Calculations on an O atom (bonded to C, and to Ga of the surface; accepting an H bond from O) of intact adsorbed acetylacetone (enol) on bare In₀.₅Ga₀.₅As(110) surface (at a coverage of 0.69/nm²) with r2SCAN ΔSCF on r2SCAN+rVV10 geometries (remark: not checked against measurements; the alloy is an ordered stand-in) yield an initial-state part of the O 1s shift (relative to O bonded to C in gaseous Hacac) of 2.18 eV.

With r2SCAN ΔSCF on r2SCAN+rVV10 geometries, we obtain for an O atom (bonded to C; one of 5 alike) of intact adsorbed dicobalt hexacarbonyl tert-butylacetylene on fluorinated (1̄11) face of monoclinic-phase HfO₂ carrying 18.3 fluorine atoms per square nanometer (at a coverage of 0.76/nm²) (remark: not checked against measurements; the surface is metastable, as it has a lower form; a bond of the surface opens) an initial-state part of the O 1s shift (relative to O bonded to C in gaseous CCTBA) of 0.73 eV.